Within DFT (PBEsol), AgPo<sub>2</sub>Y in #166 (remark: without LO-TO splitting) is found to have a top optical phonon of 146 cm-1. MoWIr2Co4 in Amm2 was studied in DFT (PBEsol), where its energy of formation equals -0.18 eV/atom. Within SCAN, Mg<sub>3</sub>Se<sub>5</sub>TeZn<sub>3</sub> in #156 is found to have a calculated band gap of 1.31 eV. Within DFT (r2SCAN), TaPt in Pm-3m is found to have a reflectance at 589 nm of 82.63 %, a refractive index at 589 nm of 0.653 and an extinction coefficient at 589 nm of 3.508. STaTe<sub>3</sub>Ti in #156 was studied in r2SCAN+D3(BJ), where its calculated band gap equals 0.00 eV. Within DFT (r2SCAN), Zr4InCdC2 in P-6m2 is found to have a volume of 18.4 Å³/atom. Cl<sub>6</sub>MnNa<sub>2</sub>Zn in #146 (cell parameters taken from Na<sub>2</sub>CdMnCl<sub>6</sub>) was studied in PBEsol+DMFT, where its largest lasting moment of a d shell in the paramagnet equals 4.867 μB and its largest instantaneous moment of a d shell equals 4.880 μB. When unstrained AgCu (amorphous) is measured, the density is 9.75 g/cm³ (metallic glass). Within DFT (r2SCAN), AgCu in R-3m (+1.5% uniaxial strain along [0001]) is found to have a lattice constant a of 2.766 Å, a lattice constant c of 13.29 Å, a density of 9.694 g/cm³, a mean distance to the nearest neighbour of 2.731 Å, a shortest distance from Ag to its first shell of neighbours of 2.731 Å and a longest distance from Ag to its first shell of neighbours of 2.766 Å. Within hybrid DFT (HSE06), tetragonal Mn2Zr2CSn2 in No. 139 is found to have a density of states within about 0.2 eV of the Fermi level of 0.323 states/eV per atom, a spin polarisation near the Fermi level of -44.07 % and a largest spin moment on one atom of 3.508 μB. AsCoO<sub>6</sub>Sr<sub>2</sub> in #87 was studied in DFT (PBEsol) (remark: not the ground state), where its energy of formation equals -1.95 eV/atom. Within hybrid DFT (HSE06), AlGa<sub>2</sub>In<sub>2</sub>Sb<sub>5</sub> in #119 is found to have a calculated band gap of 0.72 eV. Within DFT (PBEsol), As<sub>4</sub>B<sub>4</sub>Ga<sub>3</sub>Sb<sub>3</sub> in #160 is found to have an energy of formation of 0.19 eV/atom. Within MACE-MPA-0 (machine-learned potential), Fe<sub>2</sub>P<sub>2</sub>U in #129 (+1.5% (001) biaxial strain) is found to have a volume of 13.6 Å³/atom. K<sub>2</sub>Ti<sub>4</sub>O<sub>9</sub> (potassium tetratitanate) in #12 was studied in hybrid DFT (HSE06) (remark: doubtful), where its mean electron mass equals 2.39 m_e. Within DFT (r2SCAN), Ag<sub>2</sub>BaCa<sub>2</sub>Ga<sub>2</sub> in #166 is found to have an energy of formation of -0.36 eV/atom. Al<sub>4</sub>GaInP<sub>2</sub>Sb<sub>4</sub> in #8 was studied in B3PW91, where its calculated band gap equals 1.18 eV.